Calculated properties

compound  space group  case  functional  remark  defect formation energy [eV]
Sr2PtZn7  No. 115  neutral Zn vacancy defect (Vac_Zn) (site 5 of 5), 30-atom cell, from the pure elements  PBEsol  -  0.6
BiRu3O6  No. 146  neutral O vacancy defect (Vac_O) (4-fold site), 30-atom cell, from the pure elements  MACE-MPA-0 (machine-learned potential)  doubtful: it relaxed to a cell whose proportions differ from the given one's by over 8%  2.0
RbYIn2Cl6  No. 146  neutral H at an interstitial site (H_i), 30-atom cell, from the pure elements  SCAN+rVV10  doubtful: it includes the strain energy of another functional's geometry  1.5
TaPt9Cu2  No. 123  neutral Pt vacancy defect (Vac_Pt) (site 1 of 4), 24-atom cell, from the pure elements  r2SCAN  -  1.5
YHfNi2Al4  No. 38  neutral Al antisite on the Hf site (Al_Hf), 32-atom cell, from the pure elements  PBEsol  -  1.0
Ba2PdAg3Sb4  No. 115  neutral interstitial Ag (Ag_i), 30-atom cell, from the pure elements  PET-OMAD-S (machine-learned potential)  -  0.8
Mg3Sn2ZnO6  No. 6  neutral Sn vacancy defect (Vac_Sn) (site 1 of 2), 24-atom cell, from the pure elements  rVV10  -  2.0
Ta5NbC6  P-3m1  neutral Ta-on-Nb antisite, 48-atom cell, from the pure elements  HSE06  doubtful: it includes the strain energy of another functional's geometry  -0.1
HfMo2N3  No. 182  neutral Hf antisite on the Mo site (Hf_Mo) (site 2 of 2), 36-atom cell, from the pure elements  r2SCAN  doubtful  -2.0
Ga2Al3N5  C2/m  neutral O interstitial, 40-atom cell, from the pure elements  PBEsol  -  1.4
Pt2CuAl2  No. 127  neutral Cu vacancy defect (Vac_Cu), 30-atom cell, from the pure elements  r2SCAN  -  0.3
dicobalt nitride  No. 60  neutral Co vacancy defect (Vac_Co), 24-atom cell, N-rich  PBEsol  -  0.3
Pd2AuSnSb  No. 156  neutral Au antisite on the Sb site (Au_Sb), 30-atom cell, from the pure elements  BEEF-vdW  doubtful: it includes the strain energy of another functional's geometry  0.0
InAl3As3Sb  No. 38  neutral Al vacancy defect (Vac_Al) (next to 2 As and 2 Sb), 32-atom cell, from the pure elements  PBEsol  -  2.8
V2CoAl  I4/mmm  neutral V vacancy (next to 5 Al, 4 Co and 5 V), 32-atom cell, from the pure elements  r2SCAN  doubtful: it includes the strain energy of another functional's geometry  3.0
UPdSb2  No. 129  neutral Pd vacancy defect (Vac_Pd), 32-atom cell, from the pure elements  rVV10  doubtful: it includes the strain energy of another functional's geometry  0.6